With r²SCAN+rVV10, we obtain for a gain peak (mostly the antisymmetric Si-O stretch of O bonded to two Si) in the infrared difference spectrum (after less before, reacting groups only, field normal to the surface, 20 cm-1 line width) of the step O-H* + SiMe3(OMe) → O-SiMe2(OMe)* + CH4 on amorphous SiO₂ with a surface OH density of 4.1 nm⁻² (lateral cell size 1.5 nm²) (remark: not checked against measurements; one small patch, and a learned potential made the glass; the product may have lower forms) a height-matched single-line IR intensity gained per simulation cell of 290 km/mol.